| Compound | Symmetry | System | Method | Remark | Result |
|---|---|---|---|---|---|
| ZnGaInO4 | P2/m | Ga vacancy paired with a Si atom occupying a Ga lattice site, cation-ordered structure, total magnetic moment 1 μB for q = -1 and 0 μB for q = -2, metastable configuration at q = -1 | HSE06 hybrid DFT | one charge is never the lowest (negative U); such values missed their lab check | Franck–Condon relaxation energy in charge state -1 after a vertical transition from charge state -2 0.78 eV; S_HR in charge state -1, from the geometry of charge state -2 26; effective phonon energy at charge -1, -1/-2 configuration coordinate 23 meV; Franck–Condon relaxation energy in charge state -2 after a vertical transition from charge state -1 1.14 eV; S_HR in charge state -2, from the geometry of charge state -1 34; effective phonon energy at charge -2, -1/-2 configuration coordinate 29 meV |
| ZrHfO4 | Pc | Zn atom occupying a Hf lattice site, total magnetic moment 1 μB for q = -1 and 0 μB for q = -2 | r2SCAN meta-GGA | one charge is never the lowest (negative U); from an extrapolated curve; such values missed their lab check | Franck–Condon relaxation energy in charge state -1 after a vertical transition from charge state -2 0.70 eV; S_HR in charge state -1, from the geometry of charge state -2 19 |
| monoclinic HfO2 | P21/c | Ti on Hf's site next to interstitial N, net spin 0 μB at charge +1 and 1 μB at charge 0, in a metastable form at charge +1 | HSE06 hybrid DFT | one charge is never the lowest (negative U); such values missed their lab check | Franck–Condon relaxation energy in charge state +1 after a vertical transition from charge state 0 1.25 eV; S_HR in charge state +1, from the geometry of charge state 0 29; effective phonon energy at charge +1, +1/0 configuration coordinate 37 meV; Franck–Condon relaxation energy in charge state 0 after a vertical transition from charge state +1 1.31 eV; S_HR in charge state 0, from the geometry of charge state +1 32; effective phonon energy at charge 0, +1/0 configuration coordinate 36 meV |
| rutile TiO2 | - | Zn atom occupying a Ti lattice site, overall spin moment 0 μB when the defect charge is 0, 1 μB when it is -1, metastable arrangement when it is -1 | HSE06 hybrid DFT | one charge is never the lowest (negative U); depends on the cell's size; such values missed their lab check | Franck–Condon relaxation energy in charge state -1 after a vertical transition from charge state 0 0.56 eV |
| 3C-SiC | F-43m | Co on Si's site, net spin 4 μB at charge -1 and 3 μB at charge -2 | DD-r2SCAN | the spin is unsure; such values missed their lab check | Franck–Condon relaxation energy in charge state -1 after a vertical transition from charge state -2 0.25 eV; S_HR in charge state -1, from the geometry of charge state -2 2.9; effective phonon energy at charge -1, -1/-2 configuration coordinate 79 meV; Franck–Condon relaxation energy in charge state -2 after a vertical transition from charge state -1 0.25 eV; S_HR in charge state -2, from the geometry of charge state -1 2.8; effective phonon energy at charge -2, -1/-2 configuration coordinate 80 meV |
| α-Al2O3 | R-3c | Zn atom occupying an Al lattice site, total magnetic moment 2 μB for q = +1 and 1 μB for q = 0 | HISS | such values missed their lab check | Franck–Condon relaxation energy in charge state +1 after a vertical transition from charge state 0 1.11 eV; Franck–Condon relaxation energy in charge state 0 after a vertical transition from charge state +1 1.57 eV |
| wurtzite AlN | P63mc | Ga on Al's site next to a vacancy of N, net spin 0 μB at charge -1 and 1 μB at charge -2, in a metastable form at charge -1 | r2SCAN meta-GGA | a lower electronic state was found; such values missed their lab check | Franck–Condon relaxation energy in charge state -1 after a vertical transition from charge state -2 0.78 eV; S_HR in charge state -1, from the geometry of charge state -2 21; effective phonon energy at charge -1, -1/-2 configuration coordinate 30 meV; Franck–Condon relaxation energy in charge state -2 after a vertical transition from charge state -1 0.90 eV; S_HR in charge state -2, from the geometry of charge state -1 22; effective phonon energy at charge -2, -1/-2 configuration coordinate 35 meV |
| diamond cubic Si | Fd-3m | C on Si's site next to interstitial Fe, net spin 3 μB at charge +1 and 2 μB at charge 0, in a metastable form at charge 0 | HISS | the pair isn't bound at some charges; such values missed their lab check | Franck–Condon relaxation energy in charge state +1 after a vertical transition from charge state 0 0.05 eV; S_HR in charge state +1, from the geometry of charge state 0 2.2; effective phonon energy at charge +1, +1/0 configuration coordinate 25 meV; Franck–Condon relaxation energy in charge state 0 after a vertical transition from charge state +1 0.04 eV; S_HR in charge state 0, from the geometry of charge state +1 1.7; effective phonon energy at charge 0, +1/0 configuration coordinate 21 meV |
| rutile GeO2 | P42/mnm | Sc on Ge's site, net spin 1 μB at charge 0 and 0 μB at charge -1 | DD-r2SCAN | from an extrapolated curve; such values missed their lab check | Franck–Condon relaxation energy in charge state 0 after a vertical transition from charge state -1 1.30 eV; S_HR in charge state 0, from the geometry of charge state -1 28 |
| beta-Si3N4 | - | Si antisite on the N site paired with a B atom occupying a Si lattice site, N site, CN = 3 (Si), d_avg = 1.74 Å, M = 1 μB (q = -1), 0 μB (q = -2), metastable at q = -1 | DD-r2SCAN | one charge is never the lowest (negative U); the same atoms are lower as another defect; such values missed their lab check | Franck–Condon relaxation energy in charge state -1 after a vertical transition from charge state -2 0.96 eV; S_HR in charge state -1, from the geometry of charge state -2 26; effective phonon energy at charge -1, -1/-2 configuration coordinate 30 meV; Franck–Condon relaxation energy in charge state -2 after a vertical transition from charge state -1 0.95 eV; S_HR in charge state -2, from the geometry of charge state -1 25; effective phonon energy at charge -2, -1/-2 configuration coordinate 32 meV |
| C-type Y2O3 | - | Sb atom occupying an Y lattice site, Y site, CN = 6 (O), d_avg = 2.28 Å, M = 0 μB (q = 0), 1 μB (q = -1), metastable at q = -1 | HSE06 hybrid DFT | one charge is never the lowest (negative U); such values missed their lab check | Franck–Condon relaxation energy in charge state 0 after a vertical transition from charge state -1 1.82 eV; S_HR in charge state 0, from the geometry of charge state -1 77; effective phonon energy at charge 0, 0/-1 configuration coordinate 21 meV; effective phonon energy at charge -1, 0/-1 configuration coordinate 21 meV |
| Si2N2O | Cmc21 | Sb on Si's site, net spin 0 μB at charge -1 and 1 μB at charge -2 | HISS | one charge is never the lowest (negative U); the same atoms are lower as another defect; such values missed their lab check | Franck–Condon relaxation energy in charge state -1 after a vertical transition from charge state -2 1.84 eV; S_HR in charge state -1, from the geometry of charge state -2 59; effective phonon energy at charge -1, -1/-2 configuration coordinate 28 meV; Franck–Condon relaxation energy in charge state -2 after a vertical transition from charge state -1 1.56 eV; S_HR in charge state -2, from the geometry of charge state -1 36; effective phonon energy at charge -2, -1/-2 configuration coordinate 38 meV |
| cubic BN | - | Mn atom occupying a B lattice site, total magnetic moment 2 μB for q = +2 and 1 μB for q = +1 | DD-r2SCAN | such values missed their lab check | Franck–Condon relaxation energy in charge state +2 after a vertical transition from charge state +1 0.35 eV; S_HR in charge state +2, from the geometry of charge state +1 2.8; effective phonon energy at charge +2, +2/+1 configuration coordinate 102 meV; Franck–Condon relaxation energy in charge state +1 after a vertical transition from charge state +2 0.37 eV; S_HR in charge state +1, from the geometry of charge state +2 2.9; effective phonon energy at charge +1, +2/+1 configuration coordinate 110 meV |
| m-ZrO2 | - | N atom occupying an O lattice site, O site, CN = 3 (Zr), d_avg = 2.09 Å, M = 1 μB (q = +2), 0 μB (q = +1), metastable at q = +2 | HSE06 hybrid DFT | one charge is never the lowest (negative U); such values missed their lab check | Franck–Condon relaxation energy in charge state +2 after a vertical transition from charge state +1 1.30 eV; S_HR in charge state +2, from the geometry of charge state +1 26; effective phonon energy at charge +2, +2/+1 configuration coordinate 44 meV; Franck–Condon relaxation energy in charge state +1 after a vertical transition from charge state +2 1.32 eV; S_HR in charge state +1, from the geometry of charge state +2 26; effective phonon energy at charge +1, +2/+1 configuration coordinate 45 meV |
| GaSb-I | - | Ga vacancy, total magnetic moment 2 μB for q = -1 and 1 μB for q = -2 | HISS | the spin is unsure; such values missed their lab check | Franck–Condon relaxation energy in charge state -1 after a vertical transition from charge state -2 0.10 eV; S_HR in charge state -1, from the geometry of charge state -2 11; effective phonon energy at charge -1, -1/-2 configuration coordinate 8 meV; Franck–Condon relaxation energy in charge state -2 after a vertical transition from charge state -1 0.13 eV; S_HR in charge state -2, from the geometry of charge state -1 13; effective phonon energy at charge -2, -1/-2 configuration coordinate 10 meV |
| zincblende GaAs | - | H in an interstitial position paired with an As vacancy, total magnetic moment 1 μB for q = -1 and 0 μB for q = -2 | r2SCAN meta-GGA | one charge is never the lowest (negative U); the same atoms are lower as another defect; such values missed their lab check | Franck–Condon relaxation energy in charge state -2 after a vertical transition from charge state -1 0.68 eV |